DFT results

Crystal & Symmetry & System & Theory & V/N [Å³ per atom] \\
\hline
MgO6Sn3Zn2 & Fmm2 & - & r2SCAN meta-GGA & 16 \\
Na2ZrO3 & Cmmm & - & WC & 13 \\
Cs2Ba2AsSb & P4mm & at 1 GPa & r2SCAN meta-GGA & 46 \\
AuNb6Ta & Pm-3 & - & HSE06 hybrid DFT & 18 \\
S3Sn & P4/mmm & - & PET-OMat-S (machine-learned potential) & 21 \\
ScNbP2 & R3m & - & SCAN & 17 \\
GaMg3N3 & P4/mmm & - & HISS & 12 \\
Ta3Co3Rh2 & Amm2 & - & GGA-PBEsol & 14 \\
HfO4Sn & Cmmm & - & r2SCAN meta-GGA & 12 \\
Cl6SiTl2 & Fm-3m & - & MS2 & 25 \\
Co5NiPt3 & P31m & - & r2SCAN+rVV10 & 12 \\
AgCu2Ni & P2/m & - & PET-OMat-S (machine-learned potential) & 13 \\